compound & space group & functional & result & observed \\
\hline
Ba2NiTe2F2 & P-4m2 & r2SCAN & V_zz(Ba) 2.95 ×10²¹ V/m²; asymmetry parameter η of the Ba EFG tensor 0.68; Ba quadrupolar coupling constant C_Q (absolute value) 16.8 MHz; highest-frequency Ba NQR line 9.02 MHz; V_zz(Ni) -4.44 ×10²¹ V/m²; asymmetry parameter η of the Ni EFG tensor 0.00 & - \\
YPdPt2Ga2 & P-3m1 & r2SCAN & 450 nm reflectance 48 %; 550 nm reflectance 57 %; 633 nm reflectance 62 %; 650 nm reflectance 62 % & - \\
YSAG (yttrium scandium aluminium garnet) & - & HSE06 & calculated minimum direct energy gap 6.11 eV; calculated band gap with SOC 6.11 eV & band gap 6.0 eV (garnet, 298 K) \\
Na2PbNiF6 & C2/m & r2SCAN+U & m_h* (∥ b) 2.5 m0; valence-band hole effective mass at an angle of 9° to the reciprocal axis a* 3.1 m0; effective mass of holes at 9° to the c-axis 5.7 m0 & - \\
C13H11N3OS & P-1 & r2SCAN+rVV10 & m_e* 8.60 m0 & - \\
HfZrSb & P4/nmm & r2SCAN & number of electrons in occupied 5p states per Sb atom 3.6; antimony 5p band centre (filled states only, Fermi level at zero) -3.97 eV & - \\
TlCdSbCl6 & P312 & r2SCAN + SOC & valence-band spin splitting 0.00 meV; valence-band spin-splitting strength α_v 0.06 eV Å; conduction-band spin splitting Δ_c 260 meV & - \\
LaRh3Si2 & P6/mmm & r2SCAN & ΔH_f -1.07 eV/atom & - \\
Ba3Ru(CN)3 & P6_3/m & r2SCAN & G-modulus 16.9 GPa; Young's modulus 45.4 GPa; ν 0.34; calculated density 4.55 g/cm³; hydrostatic bulk modulus 48.6 GPa; universal anisotropy index A^U 2.1 & - \\
MnCr2Se2S2 & F-43m & r2SCAN & net magnetic moment μ 0.86 μB per atom & MnCr2Se2S2 (spinel, Fd-3m): saturation moment per atom 0.369 μB (1.5 K, extrapolated to zero field, magnetization) \\
Co2Mn3O8 & Pmn2_1 & r2SCAN+U & C11 351 GPa; C12 120 GPa; C13 98.9 GPa; C22 327 GPa; C23 101 GPa; C33 214 GPa & - \\
Hf2AuB2 & Cmmm & r2SCAN & ρλ figure of merit along the worst transport axis 13.4 ×10⁻¹⁶ Ω m² & - \\
FrYCuS3 & Cmcm & r2SCAN+rVV10 & average partial charge on francium by Bader partitioning 0.83 e; average partial charge on yttrium by Bader partitioning 2.02 e; average partial charge on copper by Bader partitioning 0.62 e; average partial charge on sulfur by Bader partitioning -1.15 e & - \\
Ba2AuN2 & C2/c & r2SCAN & calculated energy gap 0.00 eV & - \\
Ti2ZnC MAX phase & - & r2SCAN & λ_dip (reflectance) 520 nm; reflectance at the dip 35 % & - \\
NiCrCl6 & P-31m & r2SCAN+U+rVV10 & Ni magnetic moment 1.41 Bohr magnetons; Cr magnetic moment 2.59 Bohr magnetons; Cl magnetic moment -0.04 Bohr magnetons & - \\
Ru2Ir3 & C2/c & r2SCAN & Ru 4d PDOS at E_F (states/eV/Ru atom) 0.98; Ir 5d PDOS at E_F (states/eV/Ir atom) 0.82 & - \\
RaMnF4 & Cmc21 & r2SCAN+U & hole mass parallel to the c-axis 25 m0 & - \\
HfRu6Ga5 & Cmmm & r2SCAN & d_NN(Ru–Ga) 2.56 Å; d_NN(Hf–Ru) 2.69 Å & - \\
Bi2InS4Cl & C2/m & r2SCAN+rVV10 & m_e* 0.28 m0 & - \\
Cu(BF4)2 & C2/m & r2SCAN+rVV10 & calculated energy gap 1.34 eV & - \\
La3ScIn2 & Ibam & r2SCAN & V_zz(Sc) 1.85 ×10²¹ V/m²; asymmetry parameter η of the Sc EFG tensor 0.93; Sc quadrupolar coupling constant C_Q (absolute value) 9.85 MHz; highest-frequency Sc NQR line 1.91 MHz; V_zz(In) 1.90 ×10²¹ V/m²; asymmetry parameter η of the In EFG tensor 0.16 & - \\
Ta6Ga5 & P6_3/mmc & r2SCAN & ħω_p 2.90 eV; rms band velocity at the Fermi level 3.35 ×10⁵ m/s; λ × ρ_0 21.5 ×10⁻¹⁶ Ω m²; plasma frequency along the direction where it is lowest 2.69 eV; ħω_p (max) 3.27 eV; ρ_0λ along the best axis 17.7 ×10⁻¹⁶ Ω m² & - \\
TbCo9Si4 & I4/mcm & r2SCAN & ρλ figure of merit along the worst transport axis 31.8 ×10⁻¹⁶ Ω m²; transport spin polarisation 98 % & - \\